DFT results

- Fe3NiPd2Pt2 (space group I4mm), SL with (m, n) = (1, 1): PBEsol+DMFT theoretical band gap 0.00 eV
- ordered Mg0.75Zn0.25Se0.5S0.5 (space group Cmm2), SL with (m, n) = (1, 1): PBEsol+D3 onset of strong absorption (10 per μm) 3.621 eV, reflectance at 589 nm 18.30 %, refractive index at 589 nm 2.495, extinction coefficient at 589 nm 0.000, refractive index at 193 nm 2.256, extinction coefficient at 193 nm 1.670
- TaMnO2F4 (space group P4/mmm), 1 + 1 superlattice: DFT-r2SCAN density 4.812 g/cm³, mean distance to the nearest neighbour 1.924 Å, lattice constant a 4.001 Å, lattice constant c 7.412 Å, mean distance from Ta to its 6 nearest neighbours 1.947 Å, mean distance from Mn to its 6 nearest neighbours 1.956 Å
- ordered Ba0.5Ca0.5O2 (space group Cmmm), SL with (m, n) = (1, 1): DFT-HSE06 mean distance from Ca to its 10 nearest neighbours 2.650 Å
- BCRu (space group Pmm2), SL with (m, n) = (1, 1): TM density of states within about 0.4 eV of the Fermi level 0.662 states/eV per atom
- AsBiHg (space group R3m): PET-OMAD-S (machine-learned potential) shear modulus (Hill average) 9.75 GPa, Young's modulus (Hill average) 25.86 GPa, elastic constant C11 41.77 GPa, elastic constant C12 23.78 GPa, elastic constant C13 16.50 GPa, elastic constant C33 31.31 GPa
- AuCuNi6 (space group P2/m), SL with (m, n) = (1, 1): DFT-PBEsol volume 11.4 Å³ per atom
- CrFePt6 (space group P4/mmm), SL with (m, n) = (1, 1): DFT-PBEsol (remark: doubtful) magnetocrystalline anisotropy (positive for an easy axis) 0.191 meV/atom, magnetocrystalline anisotropy per volume (positive for an easy axis) 2.129 MJ/m³
- ordered ZnTe0.25S0.25Se0.5 (space group I-4), SL with (m, n) = (1, 1): PET-OMat-S (machine-learned potential) volume 24.1 Å³ per atom
- CuNiPdTa (space group Pmm2), SL with (m, n) = (2, 2): MS-PBEl (remark: doubtful: it includes the strain energy of another functional's geometry) formation energy -0.23 eV per atom
- AuCuGa2Ta8 (space group P42_12), SL with (m, n) = (2, 2): DFT-r2SCAN volume 17.0 Å³ per atom
- MgCdZnHgSe4 (space group Pmm2), 1 + 1 superlattice: DFT-HSE06 formation energy -0.82 eV per atom
- Al2Co2Cu (space group I4mm): DFT-PBEsol volume 11.4 Å³ per atom
- PbSeS (space group P2/m), 1 + 1 superlattice: DFT-HSE06 theoretical band gap 0.92 eV
- cubic perovskite CaNbO3 (space group Pm-3m): DFT-r2SCAN formation energy -2.97 eV per atom
- PdV5 (space group P4/mmm): DFT-r2SCAN lattice constant a 3.002 Å, lattice constant c 9.026 Å, density 7.374 g/cm³, mean distance to the nearest neighbour 2.563 Å, mean distance from V to its 8 nearest neighbours 2.586 Å
- IrCo4 (space group C2/m): PBEsol+DMFT largest lasting moment of a d shell in the paramagnet 0.631 μB, largest instantaneous moment of a d shell 1.589 μB, mass enhancement of the quasiparticles 1.889
- CrMoP2 (space group P-3m1), SL with (m, n) = (1, 1): MACE-MPA-0 (machine-learned potential) formation energy -0.57 eV per atom
- InGaAs2 (space group P3m1), 1 + 1 superlattice: DFT-r2SCAN bulk modulus 62 GPa
- AsIn3Sb2 (space group F222): DFT-HSE06 density of states within about 0.4 eV of the Fermi level 0.356 states/eV per atom
- ordered Cs0.5K0.5NbN2 (space group F-43m): DFT-PBEsol (remark: doubtful) hole mass (harmonic mean over directions) 0.472 m_e
- Al3Pt2 (space group P-3m1): DFT (LDA) density of states within about 0.4 eV of the Fermi level 0.185 states/eV per atom
- Cu3FeS2Se2 (space group P-42m), SL with (m, n) = (2, 2): DFT-HSE06 theoretical band gap 0.00 eV
- Ba2CuLiO4 (space group P4/mmm): DFT-HSE06 volume 15.1 Å³ per atom
- PbSe2Zn, two-dimensional structure: DFT-PBEsol (remark: doubtful) ionization potential 3.35 eV
- PdAg4 (space group Immm): PET-OMAD-S (machine-learned potential) volume 16.1 Å³ per atom
- GaSe, sheet, two layers, turned 180°, Se over Se: HSEsol theoretical band gap 2.35 eV
- MoNbS4 (space group R3m), SL with (m, n) = (2, 2): HSE06+D3(BJ) volume 17.2 Å³ per atom
- FeGe2Pr (space group Cmcm): mBEEF net magnetic moment 1.06 μB per atom
- NbPtTa (space group Fmmm): DFT-r2SCAN density of states within about 0.4 eV of the Fermi level 0.768 states/eV per atom
- B2 AlRh (space group Pm-3m): HSEsol theoretical band gap 0.00 eV
- Y3ZrIr2Rh2 (space group P4mm), 2 + 2 superlattice: DFT-PBEsol formation energy -0.80 eV per atom